crystal  case  method  remark  result
free-standing (112) slab of tetragonal (P42/nmc) HfO₂ with 8 cation layers  4 adsorbed H₂O per face per 36 Å² surface unit cell, indices based on a 3.6 × 3.6 × 5.2 Å unit cell  one-shot HSE06 on r2SCAN+rVV10 orbitals and geometries  this method missed its lab check; it may have no barrier to the lower form; some molecules are loosely bound and turn easily; sensitive to the arrangement of H; only metastable; the k-mesh can miss a band edge  IP (bulk VBM, average of both sides) 7.01 eV
a free-standing (001) film of 2 cation layers cut from polar orthorhombic (Pca21) ZrO2  polar axis c, in-plane lattice relaxed, with areas as cut, bare, faces named by its polarization as cut  r2SCAN+rVV10  not checked against measurements; the film left that phase as it relaxed, and what it became depends on the search; the k-mesh can miss a band edge  ionisation energy of the positively polarised face 8.59 eV; IE of the P⁻ face 8.59 eV; χ (P⁺ surface) 3.51 eV; electron affinity χ of the negatively poled surface 3.51 eV; theoretical VBM–CBM gap (counting any surface states) 5.1 eV